Simulation summary

crystal  case  theory  remark  thermochemical threshold E$_{th}$(0 K) [eV]
the gas-phase dissociative ionization e⁻ + SiF2(SMe) → SiF2 + SMe⁺ + 2 e⁻  -  ωB97M-V//ωB97X-D3(BJ)  not checked against measurements  10.65
gas-phase dissociative electron attachment e⁻ + InMe2(PH3) → InMe2⁻ + PH3  -  ωB97M-V//ωB97X-D3(BJ)  not checked against measurements  -1.03
gas-phase dissociative electron attachment e⁻ + Se(iPr) → Se⁻ + iPr  -  PBE0-D3(BJ)//ωB97X-D3(BJ)  not checked against measurements  0.54
I⁻ formation from gaseous SnHI$_3$ by electron-induced ion-pair dissociation, leaving SnHI$_2$⁺  -  B2GP-PLYP-D3(BJ)//ωB97X-D3(BJ)  not checked against measurements  7.14
dissociative electron capture by gaseous SnClI$_2$ to give SnClI + I⁻  -  ωB97M-V//ωB97X-D3(BJ)  not checked against measurements  -2.08
gas-phase dissociative ionization e⁻ + Bi(NMe2)2 → Bi(NMe2)⁺ + NMe2 + 2 e⁻  -  r²SCAN-D4//ωB97X-D3(BJ)  not checked against measurements  8.11
gas-phase electron-impact dissociative ionization SiCl(NH$_2$) + e⁻ → Cl⁺ + Si(NH$_2$) + 2e⁻  -  r²SCAN-D4//ωB97X-D3(BJ)  not checked against measurements  17.50
gas-phase dissociative electron attachment e⁻ + benzotriazole → C6H4N3 (SMILES c1ccc2c(c1)[N]N=N2) + H⁻  -  r²SCAN-D4//ωB97X-D3(BJ)  not checked against measurements  3.65
gas-phase electron-impact dissociative ionization e + Mo(C2H4)(CO)2 → Mo(CO)2⁺ + C2H4 + 2e  -  PBE0-D3(BJ)//ωB97X-D3(BJ)  not checked against measurements  9.06
the gas-phase dissociative ionization e⁻ + Sn(SiH3) → Sn⁺ + SiH3 + 2 e⁻  -  B2GP-PLYP-D3(BJ)//ωB97X-D3(BJ)  not checked against measurements  9.24
the gas-phase dissociative ionization e⁻ + GaH2(NH3) → GaH2 + NH3⁺ + 2 e⁻  -  r²SCAN-D4//ωB97X-D3(BJ)  not checked against measurements  10.69
CF$_3$SO$_3$⁻ + H dissociation channel of electron attachment to an isolated CF$_3$SO$_3$H molecule  parent molecule: trifluoromethanesulfonic acid  B2GP-PLYP-D3(BJ)//ωB97X-D3(BJ)  not checked against measurements  -0.71
dissociative ionization of gaseous Fe(CO)$_2$(NO)$_2$ to Fe(CO)$_2$(NO)⁺ + NO + 2e⁻ by electron impact  -  PBE0-D3(BJ)//ωB97X-D3(BJ)  not checked against measurements  9.13
gas-phase dissociative electron attachment e⁻ + RhMeCl → RhMe + Cl⁻  -  r²SCAN-D4//ωB97X-D3(BJ)  not checked against measurements; a ground state's spin is unsure  -0.11
the gas-phase dissociative ionization e⁻ + Zr(tBu)Cl3 → ZrCl3⁺ + tBu + 2 e⁻  -  PBE0-D3(BJ)//ωB97X-D3(BJ)  not checked against measurements  10.35
the gas-phase dissociative ionization e⁻ + SnClI3 → SnClI2⁺ + I + 2 e⁻  -  PBE0-D3(BJ)//ωB97X-D3(BJ)  not checked against measurements  10.28